Computed values

Calculations on the reaction O-H* + Ti(OtBu)4 → O-Ti(OtBu)3* + tBuOH (first ligand exchange) on hydroxylated α-cristobalite SiO2(101) (single silanols, 4.9 OH/nm²) (lateral cell size 1.63 nm²) with transition-state theory on rev-vdW-DF2//r2SCAN+rVV10 (remark: r2SCAN+rVV10 missed its lab check on barriers) yield a log10(k/s⁻¹) from the adsorbed state at 100 °C of 6.9, a log10(k/s⁻¹) from the adsorbed state at 200 °C of 8.1, a log10(k/s⁻¹) from the adsorbed state at 300 °C of 9.0 and a log10(k/s⁻¹) from the adsorbed state at 400 °C of 9.5.

With transition-state theory on r2SCAN+rVV10, we obtain for the reaction N-H* + ZrCp(NMe2)3 → N-Zr(C5H5)(NMe2)2* + HNMe2 (first ligand exchange) on Si(100)-(2×1), with one NH2 and one H on each dimer, and every NH2 on the same side of the row (1.18 nm² cell) (remark: this method missed its lab check on barriers) a log10(k/s⁻¹) from the adsorbed state at 100 °C of 7.3, a log10(k/s⁻¹) from the adsorbed state at 200 °C of 8.1, a log10(k/s⁻¹) from the adsorbed state at 300 °C of 8.7 and a log10(k/s⁻¹) from the adsorbed state at 400 °C of 9.1.

Calculations on the ligand transfer F* + Si(CH3)4 → CH3* + SiF(CH3)3, which hands CH3 to a top Pb atom (originally bonded to 7 F) on β-PbF2(111) surface (A = 1.35 nm² per surface cell) with transition-state theory on ωB97M-V//r2SCAN+rVV10 (remark: r2SCAN+rVV10 missed its lab check on barriers; a lower path may exist; a surface atom is also pulled from its site) yield a log10(k/s⁻¹) from the adsorbed state at 150 °C of -9.9, a log10(k/s⁻¹) from the adsorbed state at 250 °C of -5.7 and a log10(k/s⁻¹) from the adsorbed state at 350 °C of -2.9.

Calculations on the etch step *RuBr + *Br → RuBr2(g) (the Ru is an adatom, and takes Br from the terrace) on RuAl(110) with 1.0 Br per nm² on its terrace (1.00 nm² cell) with transition-state theory on rev-vdW-DF2//r2SCAN+rVV10 (remark: not checked against measurements; a higher saddle may lie on the way; its electronic state is in doubt; r2SCAN+rVV10's magnetism here may be an artefact; the products lie above the transition state) yield a log10[k(25 °C)/s⁻¹] for crossing the barrier of 2.0, a log10[k(250 °C)/s⁻¹] for crossing the barrier of 6.4 and a log10[k(600 °C)/s⁻¹] for crossing the barrier of 8.7.

Calculations on the reaction O-Zr(OtBu)3* + H2O → O-Zr(OH)(OtBu)2* + tBuOH (co-reactant's ligand exchange; following O-H* + Zr(OtBu)4 → O-Zr(OtBu)3* + tBuOH; the grafted Zr is bonded to two O of the surface) on hydroxylated monoclinic-phase ZrO2(-111) at 4.5 bridging OH per nm² (lateral cell size 1.33 nm²) with transition-state theory on rev-vdW-DF2//r2SCAN+rVV10 (remark: r2SCAN+rVV10 missed its lab check on barriers; a higher saddle may lie on the way; the barrier may be largely the molecule's release from another site) yield a log10(k/s⁻¹) from the adsorbed state at 400 °C of 6.0.

With transition-state theory on rev-vdW-DF2//r2SCAN+rVV10, we obtain for the reaction N-H* + [Cu(iPr-amd)]2 → N-Cu2(iPr-amd)* + HiPr-amd (first ligand exchange; iPr-amd = N,N'-diisopropylacetamidinato) on β-Si3N4(0001) (NH2: 6.0/nm², NH: 6.0/nm²) (lateral cell size 1.50 nm²) (remark: r2SCAN+rVV10 missed its lab check on barriers; crowded by its periodic images; the products lie above the transition state) a log10(k/s⁻¹) from the adsorbed state at 100 °C of 1.9, a log10(k/s⁻¹) from the adsorbed state at 200 °C of 4.2, a log10(k/s⁻¹) from the adsorbed state at 300 °C of 5.7 and a log10(k/s⁻¹) from the adsorbed state at 400 °C of 6.8.

With transition-state theory on ωB97M-V//r2SCAN+rVV10, we obtain for the etch step *Ga + *OH + HCl(g) + H2O(g) → *Ga-Cl + H2O(g) + H2O(g) (HCl turning OH into H2O, with H2O as the proton's relay) on OH/H2O-terminated GaN(0001) (3:1 ratio, one ligand on every top Ga) (A = 1.05 nm² per surface cell) (remark: not checked against measurements; a barrierless path may exist; the polar slab has an unscreened field; the products lie above the transition state; the saddle may be that of another motion; the surface is metastable, as it has a lower form) a log10 of the rate constant (s⁻¹) from an intermediate at 25 °C of 3.6, a log10 of the rate constant (s⁻¹) from an intermediate at 250 °C of 7.8 and a log10 of the rate constant (s⁻¹) from an intermediate at 600 °C of 10.0.

With transition-state theory on HSE06-D3(BJ)//r2SCAN+rVV10, we obtain for the reaction Si-H* + AlMe3 → Si-AlMe2* + CH4 (ligand exchange on a hydrogen-ended surface) on 4H-SiC(0001) with one H adatom on each top-layer Si (lateral cell size 0.98 nm²) (remark: not checked against measurements; on the hexagonally stacked one of this polytype's two terraces) a log10(k/s⁻¹) from the adsorbed state at 300 °C of -2.5 and a log10(k/s⁻¹) from the adsorbed state at 400 °C of -0.4.

With transition-state theory on HSE06-D3(BJ)//r2SCAN+rVV10, we obtain for the reaction AsH2C(CH3)3(g) → AsHC(CH3)3* + H* (dissociative adsorption; AsHC(CH3)3 goes to the Ga atom and H to the P atom) at the two atoms of one dimer (bare Ga and bare P) on clean GaP(001)-2×4 mixed-dimer model (lateral cell size 2.36 nm²) (remark: r2SCAN+rVV10 missed its lab check on barriers) a log10(k/s⁻¹) from the adsorbed state at 400 °C of 6.4, a log10(k/s⁻¹) from the adsorbed state at 550 °C of 7.6 and a log10(k/s⁻¹) from the adsorbed state at 700 °C of 8.4.

With transition-state theory on rev-vdW-DF2//r2SCAN+rVV10, we obtain for the reaction O-H* + O-ZnEt* → (O)2Zn* + C2H6 (later ligand exchange; following O-H* + ZnEt2 → O-ZnEt* + C2H6; the grafted Zn is bonded to one O and one OH of the surface) on hydroxylated (110) face of rutile SnO2 with 4.7 terminal OH and 4.7 bridging OH per nm² (lateral cell area of 1.29 nm²) (remark: r2SCAN+rVV10 missed its lab check on barriers; sensitive to the slab's thickness) a lg(k/s⁻¹) at 100 °C of 1.9, a lg(k/s⁻¹) at 200 °C of 4.1, a lg(k/s⁻¹) at 300 °C of 5.5 and a lg(k/s⁻¹) at 400 °C of 6.6.

Calculations on the reaction O-H* + O-Mg(OH)* → (O)2Mg* + H2O (condensation; following O-H* + MgCp2 → O-Mg(C5H5)* + CpH and then O-Mg(C5H5)* + H2O → O-Mg(OH)* + CpH; the grafted Mg is bonded to two O and one OH of the surface) on monoclinic HfO2(-111) hydroxylated to 2.3 terminal OH/nm² and 2.3 bridging OH/nm² (lateral cell size 1.31 nm²) with transition-state theory on RPBE//r2SCAN+rVV10 (remark: not checked against measurements; the products lie above the transition state) yield a log₁₀[k(100 °C)/s⁻¹] for the barrier-crossing step of 1.0, a log₁₀[k(200 °C)/s⁻¹] for the barrier-crossing step of 3.6, a log₁₀[k(300 °C)/s⁻¹] for the barrier-crossing step of 5.4 and a log₁₀[k(400 °C)/s⁻¹] for the barrier-crossing step of 6.6.

With transition-state theory on HSE06-D3(BJ)//r2SCAN+rVV10, we obtain for the reaction SiCl3* → SiCl2* + Cl* (decomposition of an adsorbed fragment; the group's Cl moves to a surface Ge atom that is two bonds from its site, and its Si atom bonds to a surface Ge atom that is two bonds from its site) at the two atoms of one dimer (Ge-SiCl3 and Ge-Cl) on otherwise adsorbate-free Ge(001)-(2×1) (lateral cell area of 2.56 nm²) (remark: r2SCAN+rVV10 missed its lab check on barriers; a state with two lone dangling bonds may have a lower, spin-polarized form; the saddle may be that of another motion; this method's largest rise lies between other states) a lg(k/s⁻¹) at 300 °C of 2.4, a lg(k/s⁻¹) at 400 °C of 4.0 and a lg(k/s⁻¹) at 500 °C of 5.2.

With transition-state theory on r2SCAN+rVV10, we obtain for the reaction WF5* → WF4* + F* (further dissociation; following WF6 → WF5* + F*; the grafted W is bonded to one Pt of the surface) on clean Pt(111) (lateral cell area of 1.07 nm²) (remark: not checked against measurements; its electronic state is in doubt) a lg(k/s⁻¹) at 100 °C of 1.1, a lg(k/s⁻¹) at 200 °C of 3.4, a lg(k/s⁻¹) at 300 °C of 4.9 and a lg(k/s⁻¹) at 400 °C of 6.0.

With transition-state theory on rev-vdW-DF2//r2SCAN+rVV10, we obtain for the reaction SiHCl2* → SiHCl* + Cl* (decomposition of an adsorbed fragment; the group's Cl moves to a surface Ge atom that is three or more bonds from its site, and its Si atom bonds to a surface Ge atom that is two bonds from its site) at the two atoms of one dimer (Ge-SiHCl2 and Ge-H) on Si(001) 2×1 surface with the first layer replaced by Ge, without co-adsorbates (lateral cell area of 2.36 nm²) (remark: r2SCAN+rVV10 missed its lab check on barriers; the reference surface relaxed to a lower form) a lg(k/s⁻¹) at 400 °C of 7.0.

Calculations on the etch step *OH + *OH → *O + H2O(g) (H2O forming from OH and a neighbouring OH; once the site has reacted with 2 HCl) on clean RuO2(110) surface (A = 1.18 nm² per surface cell) with transition-state theory on rev-vdW-DF2//r2SCAN+rVV10 (remark: not checked against measurements; its electronic state is in doubt; r2SCAN+rVV10's magnetism here may be an artefact; the initial surface may have a lower form; the products lie above the transition state) yield a log10[k(25 °C)/s⁻¹] for crossing the barrier of -18.7, a log10[k(250 °C)/s⁻¹] for crossing the barrier of -4.7 and a log10[k(600 °C)/s⁻¹] for crossing the barrier of 2.7.

With transition-state theory on r2SCAN+rVV10, we obtain for the reaction AlMe3 → AlMe2* + Me* (dissociative adsorption) on bare Ta(110) (1.23 nm² cell) (remark: this method missed its lab check on barriers; a barrierless path may exist; a lower path may exist) a log10(k/s⁻¹) from the adsorbed state at 100 °C of 11.3, a log10(k/s⁻¹) from the adsorbed state at 200 °C of 11.6, a log10(k/s⁻¹) from the adsorbed state at 300 °C of 11.8 and a log10(k/s⁻¹) from the adsorbed state at 400 °C of 12.0.

Calculations on the reaction NMe2* → NMe* + CH3* (ligand's decomposition on a metal; following HNMe2 → NMe2* + H) on clean Cu(111) (lateral cell area of 0.88 nm²) with transition-state theory on r2SCAN+rVV10 (remark: not checked against measurements) yield a lg(k/s⁻¹) at 100 °C of -9.8, a lg(k/s⁻¹) at 200 °C of -4.9, a lg(k/s⁻¹) at 300 °C of -1.7 and a lg(k/s⁻¹) at 400 °C of 0.5.

With transition-state theory on rev-vdW-DF2//r2SCAN+rVV10, we obtain for the ligand transfer F* + Ga(CH3)3 → CH3* + GaF(CH3)2, which hands CH3 to a top Sn atom (originally bonded to 6 F) on SnF4(001) (1.65 nm² cell) (remark: r2SCAN+rVV10 missed its lab check on barriers; its electronic state is in doubt) a log10(k/s⁻¹) from the adsorbed state at 150 °C of 4.9, a log10(k/s⁻¹) from the adsorbed state at 250 °C of 6.1 and a log10(k/s⁻¹) from the adsorbed state at 350 °C of 7.0.

With transition-state theory on rev-vdW-DF2//r2SCAN+rVV10, we obtain for the ligand transfer O* + TiF4 → O-TiF3* + F*, which hands F to a top Al atom (originally bonded to 3 O) on bare a-Al2O3 slab (A = 1.11 nm² per surface cell) (remark: not checked against measurements; a higher saddle may lie on the way; one patch of a glass that a learned potential made) a log10(k/s⁻¹) from the adsorbed state at 150 °C of 6.5, a log10(k/s⁻¹) from the adsorbed state at 250 °C of 7.6 and a log10(k/s⁻¹) from the adsorbed state at 350 °C of 8.4.

Calculations on the reaction C2H5* → H* + C2H4(g) (β-hydride elimination; the group's β H atom goes to a surface Sb atom that is three or more bonds from its site) at two bonded surface atoms (In-C2H5 and bare Sb) on otherwise clean (110)-oriented InSb surface (lateral cell area of 1.80 nm²) with transition-state theory on HSE06-D3(BJ)//r2SCAN+rVV10 (remark: not checked against measurements; the products lie above the transition state) yield a log10 kIS→TS (k in s⁻¹, IS = start of the path) at 300 °C of -0.5, a log10 kIS→TS (k in s⁻¹, IS = start of the path) at 400 °C of 1.4 and a log10 kIS→TS (k in s⁻¹, IS = start of the path) at 500 °C of 2.9.

With transition-state theory on rev-vdW-DF2//r2SCAN+rVV10, we obtain for the etch step *PdCl + *Cl → PdCl2(g) (the Pd is an adatom, and takes Cl from the terrace) on Pd(111) with 3.8×10¹⁴ cm⁻² Cl adsorbed on the terrace (A = 1.05 nm² per surface cell) (remark: not checked against measurements; its electronic state is in doubt; the products lie above the transition state; the saddle may be that of another motion) a log10[k(25 °C)/s⁻¹] for crossing the barrier of 11.6, a log10[k(250 °C)/s⁻¹] for crossing the barrier of 11.9 and a log10[k(600 °C)/s⁻¹] for crossing the barrier of 12.1.

Calculations on the reaction SiCl4 → SiCl3* + Cl* (dissociative adsorption) on clean anatase-TiO2(101) (lateral cell size 1.16 nm²) with transition-state theory on rev-vdW-DF2//r2SCAN+rVV10 (remark: r2SCAN+rVV10 missed its lab check on barriers; a barrierless path may exist) yield a log10(k/s⁻¹) from the adsorbed state at 300 °C of 9.9 and a log10(k/s⁻¹) from the adsorbed state at 400 °C of 10.2.

With transition-state theory on RPBE//r2SCAN+rVV10, we obtain for the reaction O-H* + ZrCl4 → O-ZrCl3* + HCl (first ligand exchange) on hydroxylated (0001) surface of hexagonal La2O3 with 10.0 OH groups per nm² (lateral cell area of 1.20 nm²) (remark: r2SCAN+rVV10 missed its lab check on barriers; a higher saddle may lie on the way) a log10 of the rate constant in s⁻¹ from an intermediate at 100 °C of 3.2, a log10 of the rate constant in s⁻¹ from an intermediate at 200 °C of 5.4, a log10 of the rate constant in s⁻¹ from an intermediate at 300 °C of 6.8 and a log10 of the rate constant in s⁻¹ from an intermediate at 400 °C of 7.8.

With transition-state theory on RPBE//r2SCAN+rVV10, we obtain for the reaction H* + H* → H2(g) (recombinative desorption) at two bonded surface atoms (In-H and As-H) on otherwise clean (110)-oriented InAs surface (lateral cell area of 1.57 nm²) (remark: r2SCAN+rVV10 missed its lab check on barriers) a lg(k/s⁻¹) at 400 °C of 4.3, a lg(k/s⁻¹) at 550 °C of 5.9 and a lg(k/s⁻¹) at 700 °C of 7.0.

Calculations on the reaction O-H* + InMe3 → O-InMe2* + CH4 (first ligand exchange) on AlN(10-10) with Al-OH and N-H surface groups, one on each top Al and N atom (lateral cell area of 0.93 nm²) with transition-state theory on r2SCAN+rVV10 (remark: this method missed its lab check on barriers) yield a log10(k/s⁻¹) from the adsorbed state at 400 °C of 9.3.

Calculations on the etch step *TiCl2 + *Cl → TiCl3(g) (the Ti is an adatom, and takes Cl from the terrace) on Ti(0001) with 3.4×10¹⁴ cm⁻² Cl adsorbed on the terrace (A = 1.19 nm² per surface cell) with transition-state theory on rev-vdW-DF2//r2SCAN+rVV10 (remark: not checked against measurements; its electronic state is in doubt; r2SCAN+rVV10's magnetism here may be an artefact; the products lie above the transition state) yield a log10 of the rate constant (s⁻¹) from an intermediate at 25 °C of 0.7, a log10 of the rate constant (s⁻¹) from an intermediate at 250 °C of 6.1 and a log10 of the rate constant (s⁻¹) from an intermediate at 600 °C of 8.9.

With transition-state theory on r2SCAN+rVV10, we obtain for the reaction AsH2C(CH3)3(g) → AsHC(CH3)3* + H* (dissociative adsorption; AsHC(CH3)3 goes to the In atom and H to the P atom) at two top atoms that face each other across a trough (bare In and bare P) on adsorbate-free InP(110) (lateral cell size 1.47 nm²) (remark: this method missed its lab check on barriers) a log10(k/s⁻¹) from the adsorbed state at 400 °C of 10.3, a log10(k/s⁻¹) from the adsorbed state at 550 °C of 10.7 and a log10(k/s⁻¹) from the adsorbed state at 700 °C of 11.1.

Calculations on the reaction SiH4 → SiH3* + H* (dissociative adsorption) on clean Au(111) (lateral cell area of 1.16 nm²) with transition-state theory on rev-vdW-DF2//r2SCAN+rVV10 (remark: r2SCAN+rVV10 missed its lab check on barriers) yield a log10(k/s⁻¹) from the adsorbed state at 300 °C of 7.5 and a log10(k/s⁻¹) from the adsorbed state at 400 °C of 8.1.

Calculations on the reaction O-SiHCl2* + H2O → O-SiHCl(OH)* + HCl (co-reactant's ligand exchange; following O-H* + SiHCl3 → O-SiHCl2* + HCl; the grafted Si is bonded to one O of the surface) on amorphous InGaZnO4 with 6.9 OH per nm² (1.16 nm² cell) with transition-state theory on HSE06-D3(BJ)//r2SCAN+rVV10 (remark: r2SCAN+rVV10 missed its lab check on barriers; a higher saddle may lie on the way; a lower path may exist; one patch of a glass that a learned potential made) yield a log10(k/s⁻¹) from the adsorbed state at 300 °C of 1.1 and a log10(k/s⁻¹) from the adsorbed state at 400 °C of 2.7.